Calculated properties

* Y3Lu3Ru4In2 [I4/mmm]: SOGGA volume 20.4 Å³ per atom
* ScRh2Si2 [Fmmm]: GGA-PBEsol volume 15.2 Å³ per atom
* SnGeO3 [R3m]: r²SCAN volume 11.5 Å³ per atom
* PtNi2Cu3 [P-6m2]: EAM (force field) volume 11.9 Å³ per atom